Computed values

The reaction H* + H* → H2(g) (recombinative desorption) at neighbouring atoms of two dimers in one row (Ge-H and Ge-H) on otherwise clean Si(001)-2×1, with its top two layers of Ge (2.36 nm² surface cell) was studied in r2SCAN+rVV10 (remark: the reference surface relaxed to a lower form), where its TS distance between the two H atoms that become bonded equals 1.05 Å, its TS bond length of the shorter of the two Ge–H bonds that are cleaved equals 1.80 Å, its R(Ge-H) in the transition-state geometry, longer of the two bonds broken equals 1.82 Å and its lower limit of the transition-state imaginary frequency equals 951 cm-1.